Relaxed structures from a DFT study of pyridine adsorbed on bare TiC(100)

They can include metastable forms and reference structures, such as a clean host or a free molecule. Learned potentials proposed many of the starting structures, and made any amorphous part.

A slab (C57H5NTi52), relaxed in r2SCAN+rVV10 with the first 52 atoms held:
115
Lattice="11.0156 0 0 0 11.0156 0 0 0 28" pbc="T T F"
C 0 0 5
Ti 2.118 0.424 5
C 4.237 0.847 5
Ti 6.355 1.271 5
C 8.473 1.695 5
Ti 10.592 2.118 5
C 1.695 2.542 5
Ti 3.813 2.966 5
C 5.931 3.389 5
Ti 8.05 3.813 5
C 10.168 4.237 5
Ti 1.271 4.66 5
C 3.389 5.084 5
Ti 5.508 5.508 5
C 7.626 5.931 5
Ti 9.745 6.355 5
C 0.847 6.779 5
Ti 2.966 7.203 5
C 5.084 7.626 5
Ti 7.203 8.05 5
C 9.321 8.473 5
Ti 0.424 8.897 5
C 2.542 9.321 5
Ti 4.66 9.745 5
C 6.779 10.168 5
Ti 8.897 10.592 5
Ti 0 0 7.16
C 2.118 0.424 7.16
Ti 4.237 0.847 7.16
C 6.355 1.271 7.16
Ti 8.473 1.695 7.16
C 10.592 2.118 7.16
Ti 1.695 2.542 7.16
C 3.813 2.966 7.16
Ti 5.931 3.389 7.16
C 8.05 3.813 7.16
Ti 10.168 4.237 7.16
C 1.271 4.66 7.16
Ti 3.389 5.084 7.16
C 5.508 5.508 7.16
Ti 7.626 5.931 7.16
C 9.745 6.355 7.16
Ti 0.847 6.779 7.16
C 2.966 7.203 7.16
Ti 5.084 7.626 7.16
C 7.203 8.05 7.16
Ti 9.321 8.473 7.16
C 0.424 8.897 7.16
Ti 2.542 9.321 7.16
C 4.66 9.745 7.16
Ti 6.779 10.168 7.16
C 8.897 10.592 7.16
Ti 2.119 0.424 9.292
C 4.236 0.847 9.321
Ti 6.356 1.271 9.293
C 8.473 1.695 9.32
Ti 10.591 2.12 9.292
C 1.695 2.542 9.321
Ti 3.813 2.966 9.294
C 5.931 3.389 9.321
Ti 8.051 3.811 9.292
C 10.169 4.236 9.319
Ti 1.27 4.66 9.293
C 3.39 5.084 9.321
Ti 5.507 5.508 9.291
C 7.627 5.932 9.321
Ti 9.742 6.367 9.304
C 0.846 6.78 9.323
Ti 2.966 7.203 9.292
C 5.083 7.626 9.319
Ti 7.215 8.053 9.303
C 9.321 8.473 9.325
Ti 0.412 8.894 9.303
C 2.543 9.321 9.319
Ti 4.66 9.744 9.292
C 6.781 10.167 9.323
Ti 8.899 10.58 9.304
C 11.014 11.014 9.321
Ti 0.003 0.008 11.388
Ti 4.236 0.847 11.397
Ti 8.475 1.692 11.396
Ti 1.695 2.543 11.397
Ti 5.931 3.388 11.397
Ti 10.167 4.239 11.396
Ti 3.39 5.084 11.397
Ti 7.623 5.923 11.388
Ti 0.852 6.774 11.394
Ti 5.085 7.626 11.391
Ti 2.541 9.32 11.391
Ti 6.774 10.172 11.395
C 2.118 0.424 11.507
C 6.354 1.271 11.505
C 10.594 2.119 11.504
C 3.813 2.966 11.505
C 8.048 3.812 11.504
C 1.272 4.66 11.505
C 5.508 5.507 11.506
C 9.746 6.34 11.508
C 2.965 7.201 11.505
C 7.19 8.047 11.505
Ti 9.321 8.473 11.517
C 0.436 8.9 11.505
C 4.661 9.745 11.505
C 8.896 10.606 11.509
N 9.327 8.457 13.861
H 7.474 7.574 13.959
H 0.164 9.338 13.964
C 8.303 7.941 14.555
C 10.362 8.946 14.558
C 8.276 7.889 15.939
C 10.414 8.937 15.943
H 7.419 7.456 16.439
H 0.264 9.348 16.445
C 9.352 8.396 16.652
H 9.363 8.371 17.735

A slab (C57H5NTi52), relaxed in r2SCAN+rVV10 with the first 52 atoms held:
115
Lattice="11.0156 0 0 0 11.0156 0 0 0 28" pbc="T T F"
C 0 0 5
Ti 2.118 0.424 5
C 4.237 0.847 5
Ti 6.355 1.271 5
C 8.473 1.695 5
Ti 10.592 2.118 5
C 1.695 2.542 5
Ti 3.813 2.966 5
C 5.931 3.389 5
Ti 8.05 3.813 5
C 10.168 4.237 5
Ti 1.271 4.66 5
C 3.389 5.084 5
Ti 5.508 5.508 5
C 7.626 5.931 5
Ti 9.745 6.355 5
C 0.847 6.779 5
Ti 2.966 7.203 5
C 5.084 7.626 5
Ti 7.203 8.05 5
C 9.321 8.473 5
Ti 0.424 8.897 5
C 2.542 9.321 5
Ti 4.66 9.745 5
C 6.779 10.168 5
Ti 8.897 10.592 5
Ti 0 0 7.16
C 2.118 0.424 7.16
Ti 4.237 0.847 7.16
C 6.355 1.271 7.16
Ti 8.473 1.695 7.16
C 10.592 2.118 7.16
Ti 1.695 2.542 7.16
C 3.813 2.966 7.16
Ti 5.931 3.389 7.16
C 8.05 3.813 7.16
Ti 10.168 4.237 7.16
C 1.271 4.66 7.16
Ti 3.389 5.084 7.16
C 5.508 5.508 7.16
Ti 7.626 5.931 7.16
C 9.745 6.355 7.16
Ti 0.847 6.779 7.16
C 2.966 7.203 7.16
Ti 5.084 7.626 7.16
C 7.203 8.05 7.16
Ti 9.321 8.473 7.16
C 0.424 8.897 7.16
Ti 2.542 9.321 7.16
C 4.66 9.745 7.16
Ti 6.779 10.168 7.16
C 8.897 10.592 7.16
C -0.001 0.002 9.319
Ti 2.117 0.426 9.292
C 4.237 0.848 9.32
Ti 6.355 1.271 9.294
C 8.473 1.694 9.32
Ti 10.593 2.117 9.293
C 1.695 2.542 9.32
Ti 3.812 2.965 9.293
C 5.932 3.389 9.321
Ti 8.049 3.813 9.292
C 10.17 4.238 9.323
Ti 1.268 4.673 9.305
C 3.387 5.085 9.323
Ti 5.508 5.508 9.292
C 7.625 5.931 9.318
Ti 9.757 6.357 9.303
C 0.847 6.779 9.326
Ti 2.953 7.2 9.303
C 5.085 7.627 9.318
Ti 7.202 8.05 9.291
C 9.322 8.473 9.322
Ti 0.426 8.885 9.305
C 2.541 9.32 9.322
Ti 4.661 9.745 9.292
C 6.778 10.168 9.32
Ti 8.898 10.593 9.292
Ti 4.237 0.848 11.397
Ti 8.473 1.694 11.397
Ti 1.694 2.544 11.397
Ti 5.932 3.389 11.397
Ti 10.165 4.23 11.392
Ti 3.394 5.08 11.393
Ti 7.627 5.932 11.389
Ti 5.083 7.626 11.389
Ti 9.315 8.48 11.39
Ti 2.545 9.329 11.389
Ti 6.778 10.169 11.396
Ti 0.001 11.013 11.395
C 2.12 0.424 11.504
C 6.355 1.271 11.505
C 10.59 2.119 11.504
C 3.814 2.965 11.504
C 8.05 3.812 11.505
C 1.273 4.649 11.513
C 5.507 5.507 11.505
C 9.732 6.352 11.505
Ti 0.847 6.779 11.52
C 2.978 7.205 11.505
C 7.203 8.051 11.505
C 0.42 8.915 11.504
C 4.66 9.745 11.506
C 8.896 10.593 11.504
N 0.824 6.893 13.872
H 9.849 6.397 13.978
H 2.81 7.41 13.963
C 10.708 6.706 14.564
C 1.911 7.277 14.556
C 10.615 6.908 15.932
C 1.905 7.503 15.923
H 9.669 6.748 16.432
H 2.815 7.822 16.415
C 0.725 7.322 16.629
H 0.684 7.499 17.697

A slab (C57H5NTi52), relaxed in r2SCAN+rVV10 with the first 52 atoms held:
115
Lattice="11.0156 0 0 0 11.0156 0 0 0 28" pbc="T T F"
C 0 0 5
Ti 2.118 0.424 5
C 4.237 0.847 5
Ti 6.355 1.271 5
C 8.473 1.695 5
Ti 10.592 2.118 5
C 1.695 2.542 5
Ti 3.813 2.966 5
C 5.931 3.389 5
Ti 8.05 3.813 5
C 10.168 4.237 5
Ti 1.271 4.66 5
C 3.389 5.084 5
Ti 5.508 5.508 5
C 7.626 5.931 5
Ti 9.745 6.355 5
C 0.847 6.779 5
Ti 2.966 7.203 5
C 5.084 7.626 5
Ti 7.203 8.05 5
C 9.321 8.473 5
Ti 0.424 8.897 5
C 2.542 9.321 5
Ti 4.66 9.745 5
C 6.779 10.168 5
Ti 8.897 10.592 5
Ti 0 0 7.16
C 2.118 0.424 7.16
Ti 4.237 0.847 7.16
C 6.355 1.271 7.16
Ti 8.473 1.695 7.16
C 10.592 2.118 7.16
Ti 1.695 2.542 7.16
C 3.813 2.966 7.16
Ti 5.931 3.389 7.16
C 8.05 3.813 7.16
Ti 10.168 4.237 7.16
C 1.271 4.66 7.16
Ti 3.389 5.084 7.16
C 5.508 5.508 7.16
Ti 7.626 5.931 7.16
C 9.745 6.355 7.16
Ti 0.847 6.779 7.16
C 2.966 7.203 7.16
Ti 5.084 7.626 7.16
C 7.203 8.05 7.16
Ti 9.321 8.473 7.16
C 0.424 8.897 7.16
Ti 2.542 9.321 7.16
C 4.66 9.745 7.16
Ti 6.779 10.168 7.16
C 8.897 10.592 7.16
C 0 0 9.321
Ti 2.118 0.424 9.294
C 4.237 0.847 9.321
Ti 6.356 1.27 9.294
C 8.474 1.694 9.32
Ti 10.591 2.117 9.292
C 1.695 2.542 9.32
Ti 3.813 2.966 9.292
C 5.933 3.391 9.323
Ti 8.047 3.825 9.304
C 10.167 4.237 9.321
Ti 1.272 4.661 9.291
C 3.388 5.084 9.319
Ti 5.52 5.51 9.303
C 7.626 5.931 9.325
Ti 9.732 6.353 9.303
C 0.848 6.779 9.319
Ti 2.965 7.202 9.291
C 5.085 7.625 9.321
Ti 7.206 8.038 9.304
C 9.32 8.472 9.323
Ti 0.424 8.897 9.292
C 2.541 9.321 9.32
Ti 4.661 9.746 9.292
C 6.779 10.169 9.319
Ti 8.896 10.593 9.293
Ti 0 0.001 11.397
Ti 4.237 0.847 11.397
Ti 8.473 1.697 11.396
Ti 1.695 2.541 11.396
Ti 5.928 3.384 11.395
Ti 10.174 4.23 11.388
Ti 3.39 5.085 11.391
Ti 0.846 6.778 11.391
Ti 5.078 7.633 11.387
Ti 9.324 8.479 11.394
Ti 2.541 9.322 11.396
Ti 6.779 10.166 11.396
C 2.118 0.424 11.505
C 6.354 1.271 11.505
C 10.594 2.117 11.504
C 3.813 2.965 11.505
C 8.055 3.8 11.509
C 1.27 4.659 11.506
C 5.495 5.506 11.505
Ti 7.626 5.931 11.517
C 9.757 6.357 11.505
C 2.966 7.204 11.506
C 7.198 8.064 11.508
C 0.424 8.898 11.505
C 4.659 9.746 11.504
C 8.899 10.592 11.505
N 7.623 5.948 13.86
H 9.669 5.793 13.965
H 5.577 6.106 13.956
C 8.764 5.862 14.558
C 6.482 6.061 14.552
C 8.807 5.885 15.943
C 6.436 6.098 15.936
H 9.762 5.81 16.447
H 5.48 6.194 16.435
C 7.621 6.008 16.651
H 7.62 6.032 17.733

A slab (C57H5NTi52), relaxed in r2SCAN+rVV10 with the first 52 atoms held:
115
Lattice="11.0156 0 0 0 11.0156 0 0 0 28" pbc="T T F"
C 0 0 5
Ti 2.118 0.424 5
C 4.237 0.847 5
Ti 6.355 1.271 5
C 8.473 1.695 5
Ti 10.592 2.118 5
C 1.695 2.542 5
Ti 3.813 2.966 5
C 5.931 3.389 5
Ti 8.05 3.813 5
C 10.168 4.237 5
Ti 1.271 4.66 5
C 3.389 5.084 5
Ti 5.508 5.508 5
C 7.626 5.931 5
Ti 9.745 6.355 5
C 0.847 6.779 5
Ti 2.966 7.203 5
C 5.084 7.626 5
Ti 7.203 8.05 5
C 9.321 8.473 5
Ti 0.424 8.897 5
C 2.542 9.321 5
Ti 4.66 9.745 5
C 6.779 10.168 5
Ti 8.897 10.592 5
Ti 0 0 7.16
C 2.118 0.424 7.16
Ti 4.237 0.847 7.16
C 6.355 1.271 7.16
Ti 8.473 1.695 7.16
C 10.592 2.118 7.16
Ti 1.695 2.542 7.16
C 3.813 2.966 7.16
Ti 5.931 3.389 7.16
C 8.05 3.813 7.16
Ti 10.168 4.237 7.16
C 1.271 4.66 7.16
Ti 3.389 5.084 7.16
C 5.508 5.508 7.16
Ti 7.626 5.931 7.16
C 9.745 6.355 7.16
Ti 0.847 6.779 7.16
C 2.966 7.203 7.16
Ti 5.084 7.626 7.16
C 7.203 8.05 7.16
Ti 9.321 8.473 7.16
C 0.424 8.897 7.16
Ti 2.542 9.321 7.16
C 4.66 9.745 7.16
Ti 6.779 10.168 7.16
C 8.897 10.592 7.16
Ti 2.12 0.423 9.292
C 4.237 0.847 9.321
Ti 6.355 1.271 9.292
C 8.473 1.696 9.319
Ti 10.592 2.119 9.291
C 1.695 2.542 9.32
Ti 3.813 2.966 9.294
C 5.931 3.389 9.32
Ti 8.05 3.812 9.291
C 10.168 4.236 9.319
Ti 1.271 4.66 9.292
C 3.389 5.084 9.321
Ti 5.506 5.508 9.292
C 7.627 5.933 9.321
Ti 9.742 6.367 9.303
C 0.846 6.78 9.323
Ti 2.967 7.204 9.294
C 5.083 7.626 9.319
Ti 7.214 8.053 9.304
C 9.321 8.473 9.325
Ti 0.412 8.894 9.304
C 2.543 9.321 9.32
Ti 4.659 9.743 9.293
C 6.78 10.167 9.323
Ti 8.899 10.58 9.303
C -0.001 11.014 9.321
Ti 0.006 0.005 11.388
Ti 4.236 0.847 11.397
Ti 8.474 1.693 11.391
Ti 1.695 2.543 11.396
Ti 5.931 3.389 11.396
Ti 10.168 4.238 11.391
Ti 3.39 5.084 11.397
Ti 7.619 5.926 11.387
Ti 0.853 6.776 11.395
Ti 5.086 7.626 11.396
Ti 2.54 9.321 11.396
Ti 6.773 10.171 11.394
C 2.119 0.425 11.504
C 6.354 1.271 11.505
C 10.593 2.118 11.506
C 3.813 2.966 11.505
C 8.049 3.814 11.506
C 1.272 4.66 11.505
C 5.507 5.506 11.504
C 9.747 6.343 11.505
C 2.966 7.201 11.505
C 7.188 8.045 11.508
Ti 9.321 8.473 11.517
C 0.437 8.902 11.509
C 4.66 9.746 11.505
C 8.895 10.604 11.505
N 9.304 8.471 13.86
H 9.172 6.423 13.956
H 9.434 10.518 13.966
C 9.206 7.328 14.552
C 9.375 9.612 14.558
C 9.17 7.281 15.937
C 9.352 9.655 15.943
H 9.086 6.324 16.436
H 9.413 10.611 16.447
C 9.245 8.468 16.651
H 9.22 8.466 17.734

A slab (C57H5NTi52), relaxed in rev-vdW-DF2 with the first 52 atoms held:
115
Lattice="11.0101 0 0 0 11.0101 0 0 0 27.986" pbc="T T F"
C 0 0 4.998
Ti 2.117 0.424 4.998
C 4.235 0.847 4.998
Ti 6.352 1.27 4.998
C 8.469 1.694 4.998
Ti 10.587 2.117 4.998
C 1.694 2.541 4.998
Ti 3.811 2.965 4.998
C 5.928 3.387 4.998
Ti 8.046 3.811 4.998
C 10.163 4.235 4.998
Ti 1.27 4.658 4.998
C 3.387 5.082 4.998
Ti 5.505 5.505 4.998
C 7.622 5.928 4.998
Ti 9.74 6.352 4.998
C 0.847 6.776 4.998
Ti 2.965 7.199 4.998
C 5.082 7.622 4.998
Ti 7.199 8.046 4.998
C 9.316 8.469 4.998
Ti 0.424 8.893 4.998
C 2.541 9.316 4.998
Ti 4.658 9.74 4.998
C 6.776 10.163 4.998
Ti 8.893 10.587 4.998
Ti 0 0 7.156
C 2.117 0.424 7.156
Ti 4.235 0.847 7.156
C 6.352 1.27 7.156
Ti 8.469 1.694 7.156
C 10.587 2.117 7.156
Ti 1.694 2.541 7.156
C 3.811 2.965 7.156
Ti 5.928 3.387 7.156
C 8.046 3.811 7.156
Ti 10.163 4.235 7.156
C 1.27 4.658 7.156
Ti 3.387 5.082 7.156
C 5.505 5.505 7.156
Ti 7.622 5.928 7.156
C 9.74 6.352 7.156
Ti 0.847 6.776 7.156
C 2.965 7.199 7.156
Ti 5.082 7.622 7.156
C 7.199 8.046 7.156
Ti 9.316 8.469 7.156
C 0.424 8.893 7.156
Ti 2.541 9.316 7.156
C 4.658 9.74 7.156
Ti 6.776 10.163 7.156
C 8.893 10.587 7.156
C -0.001 -0.001 9.313
Ti 2.118 0.424 9.285
C 4.234 0.847 9.314
Ti 6.353 1.271 9.286
C 8.469 1.694 9.312
Ti 10.586 2.119 9.286
C 1.694 2.541 9.314
Ti 3.811 2.964 9.287
C 5.928 3.387 9.314
Ti 8.047 3.809 9.286
C 10.163 4.234 9.312
Ti 1.27 4.658 9.286
C 3.388 5.082 9.314
Ti 5.504 5.505 9.285
C 7.623 5.929 9.313
Ti 9.738 6.363 9.297
C 0.845 6.776 9.316
Ti 2.965 7.199 9.286
C 5.081 7.622 9.311
Ti 7.21 8.048 9.296
C 9.316 8.469 9.319
Ti 0.412 8.89 9.296
C 2.541 9.316 9.312
Ti 4.658 9.739 9.286
C 6.777 10.162 9.316
Ti 8.895 10.575 9.297
Ti 0.003 0.007 11.379
Ti 4.234 0.847 11.389
Ti 8.47 1.692 11.388
Ti 1.694 2.542 11.389
Ti 5.928 3.387 11.389
Ti 10.162 4.237 11.388
Ti 3.388 5.081 11.389
Ti 7.619 5.921 11.379
Ti 0.851 6.771 11.386
Ti 5.082 7.623 11.383
Ti 2.54 9.316 11.383
Ti 6.771 10.167 11.386
C 2.117 0.424 11.506
C 6.351 1.271 11.504
C 10.588 2.118 11.504
C 3.811 2.964 11.505
C 8.044 3.811 11.504
C 1.272 4.658 11.504
C 5.505 5.504 11.506
C 9.741 6.338 11.509
C 2.964 7.198 11.505
C 7.186 8.042 11.504
Ti 9.316 8.469 11.504
C 0.436 8.896 11.504
C 4.659 9.741 11.505
C 8.891 10.601 11.509
N 9.315 8.472 13.854
H 7.48 7.526 13.955
H 0.14 9.418 13.954
C 8.297 7.936 14.552
C 10.331 9.012 14.552
C 8.257 7.917 15.943
C 10.366 9.042 15.942
H 7.404 7.464 16.448
H 0.208 9.499 16.447
C 9.31 8.482 16.657
H 9.308 8.487 17.748

A slab (C57H5NTi52), relaxed in vdW-DF2 with the first 52 atoms held:
115
Lattice="11.2415 0 0 0 11.2415 0 0 0 28.574" pbc="T T F"
C 0 0 5.103
Ti 2.161 0.433 5.103
C 4.324 0.864 5.103
Ti 6.485 1.297 5.103
C 8.647 1.73 5.103
Ti 10.809 2.161 5.103
C 1.73 2.594 5.103
Ti 3.891 3.027 5.103
C 6.053 3.459 5.103
Ti 8.215 3.891 5.103
C 10.376 4.324 5.103
Ti 1.297 4.755 5.103
C 3.459 5.188 5.103
Ti 5.621 5.621 5.103
C 7.782 6.053 5.103
Ti 9.945 6.485 5.103
C 0.864 6.918 5.103
Ti 3.027 7.351 5.103
C 5.188 7.782 5.103
Ti 7.351 8.215 5.103
C 9.512 8.647 5.103
Ti 0.433 9.079 5.103
C 2.594 9.512 5.103
Ti 4.755 9.945 5.103
C 6.918 10.376 5.103
Ti 9.079 10.809 5.103
Ti 0 0 7.307
C 2.161 0.433 7.307
Ti 4.324 0.864 7.307
C 6.485 1.297 7.307
Ti 8.647 1.73 7.307
C 10.809 2.161 7.307
Ti 1.73 2.594 7.307
C 3.891 3.027 7.307
Ti 6.053 3.459 7.307
C 8.215 3.891 7.307
Ti 10.376 4.324 7.307
C 1.297 4.755 7.307
Ti 3.459 5.188 7.307
C 5.621 5.621 7.307
Ti 7.782 6.053 7.307
C 9.945 6.485 7.307
Ti 0.864 6.918 7.307
C 3.027 7.351 7.307
Ti 5.188 7.782 7.307
C 7.351 8.215 7.307
Ti 9.512 8.647 7.307
C 0.433 9.079 7.307
Ti 2.594 9.512 7.307
C 4.755 9.945 7.307
Ti 6.918 10.376 7.307
C 9.079 10.809 7.307
Ti 2.163 0.432 9.476
C 4.323 0.865 9.511
Ti 6.487 1.298 9.478
C 8.647 1.731 9.51
Ti 10.807 2.164 9.477
C 1.729 2.595 9.511
Ti 3.891 3.026 9.479
C 6.053 3.458 9.511
Ti 8.216 3.889 9.478
C 10.377 4.323 9.51
Ti 1.296 4.755 9.477
C 3.459 5.188 9.511
Ti 5.62 5.621 9.476
C 7.784 6.055 9.513
Ti 9.941 6.5 9.492
C 0.862 6.919 9.514
Ti 3.027 7.351 9.477
C 5.187 7.782 9.509
Ti 7.365 8.218 9.491
C 9.512 8.647 9.517
Ti 0.417 9.076 9.491
C 2.595 9.512 9.509
Ti 4.755 9.944 9.477
C 6.92 10.375 9.514
Ti 9.082 10.794 9.492
C 11.24 11.24 9.513
Ti 0.004 0.009 11.612
Ti 4.323 0.865 11.62
Ti 8.648 1.727 11.619
Ti 1.729 2.596 11.62
Ti 6.053 3.457 11.62
Ti 10.376 4.326 11.619
Ti 3.46 5.188 11.62
Ti 7.778 6.043 11.612
Ti 0.871 6.912 11.616
Ti 5.189 7.783 11.613
Ti 2.593 9.511 11.613
Ti 6.911 10.383 11.615
C 2.162 0.434 11.734
C 6.484 1.297 11.732
C 10.811 2.162 11.732
C 3.891 3.027 11.733
C 8.213 3.891 11.732
C 1.299 4.756 11.732
C 5.621 5.62 11.734
C 9.947 6.471 11.739
C 3.026 7.349 11.733
C 7.336 8.211 11.734
C 0.446 9.083 11.735
C 4.756 9.946 11.733
C 9.077 10.824 11.738
Ti 9.512 8.647 11.757
N 9.508 8.654 14.184
H 7.549 8.004 14.299
H 0.225 9.306 14.301
C 8.41 8.291 14.888
C 10.601 9.03 14.889
C 8.365 8.291 16.283
C 10.636 9.059 16.283
H 7.456 7.989 16.786
H 0.299 9.372 16.787
C 9.497 8.683 16.999
H 9.493 8.695 18.081
